We ran PBEsol ΔSCF on HSE06 geometries on a Si atom (bonded to 1 H at 1.46 Å, 2 O at 1.62 to 1.65 Å and 1 N at 1.72 Å; bonded to the added H; 1.8 Å into the amorphous SiO2 from the interface at the Si face (0001) of 4H-SiC) at an O vacancy with added H (charge 0; spin moment 1 μB; 1.6 Å into the amorphous SiO2 from the interface at the Si face (0001) of 4H-SiC) in a stack of nitrided SiO2/4H-SiC (polar faces) (remark: atoms' shifts narrowly missed their lab check; one small model of the interface; a lower structure may be missing; the frozen core made Si's shifts 12% too large in test molecules) and found that its Si 2p core-level shift in the initial-state approximation, with respect to the same atom in the absence of the defect is -0.49 eV and its ΔEB^final(Si 2p), screening term only, vs. the same atom without the defect is -0.07 eV.